## Cr2O3, (010) film, about 8 Å thick, with Al for the outermost Cr
MS-B86bl results
largest spin moment on one atom: 2.843 μB

## ZnNi₄O₅(100) surface in C2/m, 12.8 Å thick layer
HSE06 hybrid DFT results
remark: not the ground state
largest spin moment on one atom: 1.738 μB

## NiSrF₄, (010)-oriented film, thickness t ≈ 7 Å (ordered-cell indices), Cl substitution at the outermost F sites
DFT (PBEsol) results
largest spin moment on one atom: 1.610 μB

## GaIn₃P₃As in Amm2, neutral Ga_As center, cell size N_atoms = 32
HLE16 results
largest spin moment on one atom: 0.399 μB

## SnCr₂ZnO₆ in R3
DFT-LDA results
largest spin moment on one atom: 2.820 μB

## KGdTe2 in R-3m, (10-10) surface, 7.7 Å film
DFT (PBEsol) results
largest spin moment on one atom: 6.970 μB

## TiMn2O6 in P-31m
MS-B86bl results
remark: not the ground state
largest spin moment on one atom: 2.688 μB

## MoNiO₄(110) surface in Cmcm, 14.1 Å thick layer
DFT (PBEsol) results
largest spin moment on one atom: 1.589 μB

## CaIrO3-type MgGeO₃, Ru_Ge center, sublattice concentration 1/6
DFT-LDA results
remark: doubtful: differences from other cells or methods may come from unequal k-meshes, smearings or other settings
largest spin moment on one atom: 1.276 μB

## SnMnTl₂Cl₆(10-10) surface in R-3, 8.6 Å thick layer
r2SCAN meta-GGA results
remark: not the ground state
largest spin moment on one atom: 4.453 μB

## ZnNdAsO(101) surface in P4/nmm, 3.6 Å thick layer
PBEsol+SOC results
largest spin moment on one atom: 2.851 μB
largest orbital moment on one atom, in size: 1.695 μB

## zircon VGdO₄
PBEsol+SOC results
largest spin moment on one atom: 6.742 μB
largest orbital moment on one atom, in size: 0.013 μB

## NiPt₂Co₂Fe₅(110) surface in P4mm, 5.7 Å thick layer
r2SCAN+rVV10 results
largest spin moment on one atom: 3.446 μB

## Sn₃Si₄Ge₇ in R3, neutral Vac_Si center (site 1 of 2), cell size N_atoms = 28
r2SCANh results
largest spin moment on one atom: 0.234 μB

## Sn₄Cu₃CaO₁₂ in Im-3
r2SCAN meta-GGA results
largest spin moment on one atom: 0.675 μB

## Fr₄TeO₅ in I4, vanadium-for-Te substitution, sublattice concentration 1/4
r2SCAN meta-GGA results
remark: doubtful: the cell's symmetry or starting geometry may have kept it from a lower structure
largest spin moment on one atom: 0.264 μB

## BiCr₄Se₈ in R-3m
sX-LDA results
largest spin moment on one atom: 3.645 μB

## MoZnO₄ in P2/c, Se_Zn center, sublattice concentration 1/4
BEEF-vdW results
remark: doubtful: differences from other cells or methods may come from unequal k-meshes, smearings or other settings
largest spin moment on one atom: 0.011 μB

## chalcopyrite AlAgSe₂, Co_Al center, doped with 25% cobalt
SCAN+rVV10 results
largest spin moment on one atom: 2.226 μB

## MoKCs₂Br₄Cl₂ in I4/mmm
optPBE-vdW results
largest spin moment on one atom: 2.446 μB

## CoAuK₂O₄(010) surface in Amm2, 6.6 Å thick layer
DFT (PBEsol) results
largest spin moment on one atom: 1.526 μB

## Zn₄K₂SrRb₅Ge₄ in Cm, widely separated impurity pair
r2SCAN meta-GGA results
largest spin moment on one atom: 0.000 μB
interaction energy of the pair (negative for attraction): -0.071 eV

## NiBa₂F₆, (0001)-oriented film, thickness t ≈ 9 Å (ordered-cell indices), Pb substitution at the outermost Ba sites
r2SCAN meta-GGA results
largest spin moment on one atom: 1.721 μB

## NdSeF in P4/nmm
PBEsol+SOC results
remark: doubtful
largest spin moment on one atom: 2.866 μB
largest orbital moment on one atom, in size: 1.846 μB